DFT results

a rutile cell of 8 TiO2 formula units in which 1 Er and 1 Ta occupy Ti sites (most stable configuration found, fully relaxed cell, monoclinic Cm, parent rutile axes with a ≤ b, monodomain, constant strain, T = 0 K) was studied in DFT-PBEsol (remark: the same calculation in r2SCAN+rVV10 missed its lab check; a very soft mode makes the permittivity uncertain along one axis; the cell is polar, so this may be a frozen ferroelectric's response; undoped rutile TiO2 comes out much too soft), where its smallest principal component of the static permittivity tensor equals 94.9, its median eigenvalue of the static permittivity tensor εs equals 108 and its highest principal value of the static permittivity tensor equals 650.
Hf0.5Zr0.5O2 (polar orthorhombic, No. 29) doped with Sc and Nb on 12.5% and 12.5% of the cation sites respectively (mechanically free, single SQS configuration Hf12Zr12Sc4Nb4O64, uniform polarization flip, spacer layers turn polar and polar layers turn into spacers) was studied in DFT-r2SCAN (remark: not checked against measurements), where its energy difference between the reversed and initial states at fixed dopant positions equals 2.2 meV per formula unit and its Psp (half the switching charge along c) equals 52.2 μC/cm².
a neutral Ar atom interacting with a neutral Fe atom in vacuum (lowest-lying state found, unrestricted orbitals) was studied in scalar-relativistic LDA (remark: unlike r2SCAN's), where its number of spin-up minus spin-down electrons with the atoms 1.8 Å apart equals 2.
Zn on Ga's site in InGaZnO4 in P2/m (Ga and Zn ordered in rows, charge +1, spin 1, about Cs symmetry, nucleus: O with 2 Ga at 1.91 to 2.15 Å and 2 Zn at 1.97 to 2.01 Å, 2.61 Å from the atom with the most spin, mean of 2 alike) was studied in r²SCAN on HSE06 geometries (remark: a mean over unlike nuclei or directions; the sign means little, as η is near 1), where its ¹⁷O quadrupole coupling constant equals -2.35 MHz.
The reaction O-H* + SiMe3(OMe) → O-SiMe3* + MeOH (SiMe3(OMe) = methoxytrimethylsilane) on amorphous SiO2 with 4.1 OH/nm² (simulation cell cross-section 1.45 nm²) was studied in HSE06-D3(BJ)//r²SCAN+rVV10 (remark: r2SCAN+rVV10 missed its lab check on barriers; one patch of a glass that a learned potential made; the slab has a lower form), where its barrier height measured from the adsorbed state equals 1.54 eV and its transition-state energy relative to the separated reactants equals 0.41 eV.
Substitutional Au in diamond cubic silicon in Fd-3m (charge +1, spin 1, about Cs symmetry, nucleus: Si with 4 Si at 2.35 to 2.36 Å, 5.91 Å from the atom with the most spin, mean of 3 alike) was studied in DFT-HSE06 (remark: the ground state is unsure), where its net spin within the atom's Voronoi cell equals 0.032 electrons, its s-orbital spin population in the atom's PAW sphere equals 0.002 electrons, its net p-electron spin within the atom's projector augmented-wave sphere equals 0.013 electrons and its d-projected spin magnetization within the atom's PAW sphere equals 0.001 electrons.
An S atom (bonded to 2 C, and to Rh of the surface) of intact adsorbed thiophene on bare Rh(111) (coverage 1.01 per nm²) was studied in r²SCAN on r²SCAN+rVV10 geometries (remark: at best metastable, as a reacted form is lower), where its ground-state Bader charge of S equals 0.18 e, its Q_Bader of S (final state, incl. core-hole charge) equals -0.04 e and its adsorbate Bader electron gain in the core-hole state (overstates charge transfer) equals 0.86.
A C atom (in CH3; bonded to 3 H, and to Si of the surface; one of 3 alike) of reacted AlMe3 (split into Al (on N) and 3 × CH3 (on Si)) on bare β-Si3N4(0001) (coverage 0.67 per nm²) was studied in r²SCAN on r²SCAN+rVV10 geometries (remark: the surface is metastable, as it has a lower form; other products may be lower), where its ground-state Bader charge of C equals -0.72 e, its Q_Bader of C (final state, incl. core-hole charge) equals -1.41 e and its adsorbate Bader electron gain in the core-hole state (overstates charge transfer) equals 0.25.